Simulation summary

We ran DFT-r2SCAN on ThZnSi2 (P-3m1) and found that its V/N is 20 Å3/atom.
When Ga₄SbAsP₂ (Pmn2₁, #31) is calculated with the study of doping limits (r²SCAN+rVV10, against HSE06's band edges), the p-type pinning energy relative to the VBM is -0.99 eV and the n-type pinning energy below the CBM is -0.08 eV.
We ran DFT-r2SCAN on Sc₂Ti₅O₁₃ (Cmcm, #63) and found that its bulk modulus is 183 GPa.
When TlInTeO₆ (P321, #150) is calculated with DFT-HSE06, the V/N is 13 Å3/atom.
When RhIr₂O₆ (P4₂/mnm, #136) is calculated with DFT-r2SCAN, the ρ is 10.21 g/cm3, the cohesive energy Ec is 5.06 eV per atom and the density of states at the Fermi level is 0.40 per eV per atom.
We ran r²SCAN+U on TlCa5Co2(SeO3)8 (C2) (remark: the magnetic order is undecided) and found that its largest local moment is 2.51 μB, its saturation magnetization is 0.11 T and its energetic preference for ferromagnetism over the lowest-lying alternative ordering is 0.0 meV per magnetic atom.
We ran DFT-r2SCAN on the (110) facet of Nb₂Fe₂CoSi (Cmcm, #63) and found that its surface energy per unit area is 2.6 J/m².
We ran DD-r²SCANH with spin-orbit coupling on In₂SeS₂ (I4₁md, #109) and found that its minimum direct energy gap less the fundamental gap with the dielectric-dependent hybrid DD-r²SCANH is 0.00 eV.
When the (111) surface of Hf4InGaN2 (Pmmn) is calculated with DFT-r2SCAN, the surface energy per unit area is 1.7 J/m².
When LaTaC₂ (Pnma, #62) is calculated with DFT-r2SCAN, the V/N is 16 Å3/atom.
When Zn₂InAsTe₂ (Imm2, #44) is calculated with DFT-HSE06, the calculated direct band gap is 1.54 eV.
We ran r²SCAN+D4 on PtGaTe₃Cl (P-3m1, #164) and found that its total magnetic moment per atom is 0.0 μ_B/atom.
When SrZn3O4 (Cmc21) is calculated with DFT-HSE06, the calculated direct band gap is 3.03 eV and the calculated band-gap energy (incl. SOC) is 3.03 eV.
When ZrTi₃O₈ (C2/c, #15) is calculated with DFT-r2SCAN, the V/N is 12 Å3/atom.
When Zr₃₀BeIn₄CBi₁₈ (P-31m, #162) is calculated with DFT-r2SCAN, the bulk modulus is 101 GPa.
We ran r²SCAN+rVV10 on Sc₃ZrN₄ (Cmmm, #65) and found that its ρ is 5.11 g/cm3, its ΔE vs. competing phases is -1 meV/atom, its cohesive energy Ec is 6.97 eV per atom and its density of states at the Fermi level is 0.15 per eV per atom.
When a neutral Ga-site vacancy in W₂GaB₂ (Pmmn, #59) (Ga-rich conditions) is calculated with DFT-r2SCAN, the defect formation enthalpy ΔHf is -0.3 eV.
We ran DFT-r2SCAN on NbRuAu (Pmma, #51) and found that its total magnetic moment per atom is 0.0 μ_B/atom.
When SbB₇O₁₂ (P-1, #2) is calculated with DFT-r2SCAN, the ρ is 2.55 g/cm3, the ΔE vs. competing phases is 37 meV/atom and the cohesive energy Ec is 6.38 eV per atom.
When CoNiSi (Pmc2₁, #26) is calculated with DFT-r2SCAN, the calculated bandgap is 0.0 eV.
We ran r²SCAN+U+rVV10 on NiCrO4 (R-3) and found that its bulk modulus is 52 GPa.
When the (0001) surface of ScPd3 (P63/mmc) is calculated with DFT-r2SCAN, the surface energy per unit area is 1.6 J/m².
We ran DFT-r2SCAN on CaLaMgPN₄ (I-4, #82) and found that its total magnetic moment per atom is 0.0 μ_B/atom.
We ran DFT-HSE06 on Hf₁₇TiO₁₉N₁₁ (Cm, #8) and found that its calculated direct band gap is 3.11 eV and its calculated band-gap energy (incl. SOC) is 3.07 eV.
We ran DFT-r2SCAN on LaBiGa₂O₆ (Cmc2₁, #36) and found that its m*_DOS,e is 1.61 m0, its hole density-of-states effective mass is 2.74 m0, its minimum energy separation to the next conduction band for states near the CBM is 0.00 eV, its lightest principal electron mass is 0.56 m0, its largest principal value of the conduction-band effective mass tensor is 3.02 m0 and its energy of the lowest opposite-spin conduction state above the conduction band minimum is 0.00 eV.
We ran DFT-r2SCAN on the (01-13) facet of Sr₂SnSe₃ (P-3m1, #164) and found that its surface energy per unit area is 0.3 J/m².
We ran r²SCANh on Ag₂₃InBAs₇S₃₂ (P1, #1) and found that its total magnetic moment per atom is 0.0 μ_B/atom.
We ran DFT-r2SCAN on LaMgNF₂ (P4/mmm, #123) and found that its shear modulus G is 76 GPa and its E is 188 GPa.
We ran DFT-r2SCAN on the (02-21) facet of Sc₂WAl₃ (R-3m, #166) and found that its work function φ is 3.8 eV.
We ran the study of adsorption in HSE06+D4 (starting from r²SCAN's structures) on the (010) facet of Li₅CuCo₃Si₃O₁₂ (Pc, #7) and found that its adsorption energy E_ads of CO calculated using HSE06 with the D4 dispersion correction is -1.24 eV, its adsorption energy E_ads of H₂O calculated using HSE06 with the D4 dispersion correction is -0.83 eV and its E_ads(CO) − E_ads(H₂O) (HSE06+D4) is -0.42 eV.
We ran DFT-r2SCAN on RaNi₂P₄ (Immm, #71) and found that its ρ is 6.16 g/cm3, its ΔE vs. competing phases is 6 meV/atom, its cohesive energy Ec is 4.17 eV per atom and its density of states at the Fermi level is 0.29 per eV per atom.
When SrAl₂Ge₂ (I4/mmm, #139) is calculated with DFT-r2SCAN, the total magnetic moment per atom is 0.0 μ_B/atom.